Al5Pt (P-3m1) was studied in PET-OMat-S (machine-learned potential), where its formation enthalpy equals -0.26 eV per atom.